[DFT (PBEsol)] Ge2 La1 Mn1 Ti1 (I-4m2, No. 119): total magnetic moment per atom = 0.31 μB/atom
[DFT-LDA] FeCr2Se4 (C2/m), (110) surface, 10.2 Å film: total magnetic moment per atom = 1.05 μB/atom